Formula, System, Functional, Remark, Gibbs energy of activation at 25 °C taken as the largest increase from the reactants or any preceding minimum [kJ mol⁻¹]
aqueous-phase Si–H scission by OH⁻ in the SiH2(SiH3)-H cluster model of Si, "3 additional explicit waters, etchant concentration 1 mol/L, associative mechanism, alternative to the lowest-energy path located", PBE0-D3(BJ)/SMD//B3LYP-D4, this method missed its lab check, 76.6
aqueous Ta-O scission with HCl as the etching species (TaO(OH)2-OTaO(OH)2 cluster for Ta2O5), "explicit solvation by 3 further H2O, 1 mol/L etchant with its constituents already together, a pathway other than the lowest identified, initiated by coordination of the new group to the metal", r2SCAN-D4/SMD//B3LYP-D4, "this method missed its lab check; rough, as a constrained structure stands in for a saddle; the metal has fewer neighbors than in many solids, so may react far more easily than its film; the metal may hold too few waters; ωB97M-V's barriers on metals are below measured ones; forms with a further bridge, which can be much lower, were left out", 39.7